Simulation summary

[r2SCAN meta-GGA] Al3Co5W2 (I4/m, tetragonal): heat of formation = -0.29 eV atom⁻¹
[r²SCAN+rVV10] FeNiCs2O4 (Cm, monoclinic): heat of formation = -1.57 eV atom⁻¹